Computed values

the reaction CH3CH* + O* → CH3C* + OH* on Rh(100) | harmonic transition-state theory on r2SCAN+rVV10//rev-vdW-DF2 (remark: the same calculation in rev-vdW-DF2 missed its lab check on barriers) | log10 of the site-normalized forward rate constant in s⁻¹ at unit coverages, 200 °C 4.5 | log10 of the site-normalized forward rate constant in s⁻¹ at unit coverages, 300 °C 5.9 | log10 of the site-normalized forward rate constant in s⁻¹ at unit coverages, 400 °C 6.9 | log10(k_rev/s⁻¹) at 300 °C, per site at unit coverages -1.0
reaction Zr(N(CH3)2)3(Cp)* → Zr(N(CH3)2)3* + (Cp)* on Al-terminated D023-ZrAl3(110) | RPBE//rev-vdW-DF2 (remark: only an estimate, as no saddle converged; the reactant is unbound in this method, so this means little) | activation energy from the adsorbed reactant 1.11 eV
α-cristobalite SiO2(101) with 4.9 single silanols per nm², O atom (in C2H5OSb; bonded to C and Sb) of the adsorbed product of the step O-Sb(OEt)2* + H → O-Sb(OEt)* + EtOH (earlier: Sb(OEt)3 binds at O-H and loses OEt as EtOH), coverage 0.61 per nm² | r2SCAN on r2SCAN+rVV10 geometries (remark: the product may have lower forms; less sure, as electrons probably drifted into a level that the hole pulls down) | net Bader charge of the core-ionized oxygen atom, core-hole charge included -0.70 e | ΔN_Bader of the adsorbate (core-hole state minus ground state, overestimates charge transfer) 0.15
adsorbate-free MgO(100), band of the symmetric Si-C stretch of CH3 bonded to Si (mixed with the Si-C stretch of CH3 bonded to Mg and Si; one mode per cell) at the reacting site after the step SiMe3(NMe2) → SiMe3* + NMe2*, 1.4 nm² cell | HSE06-D3(BJ) (remark: the product may have lower forms) | average length of the stretching bonds 1.866 Å
amorphous HfO2 on amorphous Al2O3, O atom (bonded to 1 H at 1.01 Å, 1 Al at 1.88 Å and 2 Hf at 2.33 to 2.47 Å; bonded to the added H; 1.1 Å into the amorphous HfO2 from the interface) at interstitial H (charge +1; 0.7 Å into the amorphous HfO2 from the interface) in a stack | r2SCAN ΔSCF on HSE06 geometries (remark: atoms' shifts narrowly missed their lab check; one small model of the interface; includes a wider rearrangement of the stack) | ΔEB(O 1s) referenced to the average line position inside the a-HfO2 layer without the defect 2.03 eV
one adsorbed Pt atom on a (111)-oriented Al substrate compressed by 1.5% along both in-plane directions | r2SCAN+rVV10 | shortest interatomic distance to Al at the top of the lowest hopping barrier 2.33 Å | hTS of the easiest hop (zero at the clean surface's outermost atom) 1.54 Å | magnitude of the Hirshfeld atomic spin population N↑ − N↓ of the adatom at the easiest hop's saddle point 0.00 Bohr magnetons
amorphous As2Se3 network, reaction Se-Se + HF → Se-F + H-Se of one molecule with one Se-Se bond, at one 2.33 Å bond picked as typical, with the attacked Se bonded to 1 Se and 1 As, and the leaving Se to 1 Se and 1 As at an angle of 103° to the bond | r2SCAN+rVV10 (remark: this method missed its lab check on reaction energies; a learned potential made the glass) | reaction free energy ΔG (T = 25 °C, p = 1 bar for each gas) 1.77 eV | reaction free energy ΔG (T = 400 °C, p = 1 bar for each gas) 2.25 eV | reaction free energy ΔG (T = 900 °C, p = 1 bar for each gas) 2.87 eV
initially bare tetragonal SrTiO3(001), SrO-ended, after replacing 5.0 O per nm² by S, reaction O(surface) + 1/2 S2(g) → S(surface) + 1/2 O2(g), 1.21 nm² cell | HSE06//r2SCAN+rVV10 (remark: not checked against measurements) | mean ΔE_rxn from zero up to this coverage 0.85 eV